Computed values

Within LDA, the CoNi2Sn4 (110) surface [C2/m, no. 12] (7.6 Å thin film) is found to have a work function φ of 4.66 eV.
A neutral Mo-on-Ru antisite (next to 6 Ru, 4 Ta and 4 W) in Ta2W2MoRu5 [P2/m] (30-atom cell) was studied in HSE06, where its density of electronic states g(E) within roughly 0.4 eV on either side of the Fermi level equals 0.263 states/eV per atom.
Ba2Y4Se3S3 [C2/m] was studied in PBEsol, where its ΔEf equals -2.02 eV per atom.
Within LDA, the neutral point defect Sc_Cu in ScCu2Al3 [P6/mmm, no. 191] (simulation box of 36 atoms) is found to have a density of electronic states g(E) within roughly 0.4 eV on either side of the Fermi level of 0.413 states/eV per atom.
Within SG4, Ti12PtIn3 [P4/mmm] is found to have a density of electronic states g(E) within roughly 0.4 eV on either side of the Fermi level of 1.411 states/eV per atom.
Within HSE06, the V9W (010) surface [P21/m, no. 11] (8.4 Å thin film) is found to have a work function φ of 4.95 eV.
The point defect Si_As (site 3 of 4) in In3Ga3P2As4 [P1, no. 1] (1 out of 8) was studied in LDA (remark: doubtful: it includes the strain energy of another functional's geometry), where its substitution energy E_sub equals 1.26 eV.
Within LDA, the point defect Al_Pb in Zr5Pb3Sb [P63/mcm, no. 193] (1 out of 12) (remark: doubtful: it includes the strain energy of another functional's geometry) is found to have a substitution energy E_sub of 0.22 eV.
The point defect O_N (site 3 of 5) in Hf3Nb4C2N5 [P1, no. 1] (1 out of 10) was studied in r²SCAN, where its substitution energy E_sub equals -1.60 eV.
Within HSE06, Nb3Ir [Pm-3n] (remark: doubtful: the average over energy may be far from the value at the Fermi level itself, and can even change the other way) is found to have a density of electronic states g(E) within roughly 0.4 eV on either side of the Fermi level of 0.474 states/eV per atom.
ordered WTe1.25S0.75 [Cm, no. 8] was studied in r2SCAN+rVV10, where its volume equals 23.0 Å^3/atom.
Within HSE06, LaAuGa6 [P4/mmm, no. 123] (remark: doubtful: it includes the strain energy of another functional's geometry) is found to have a ΔEf of -0.47 eV per atom.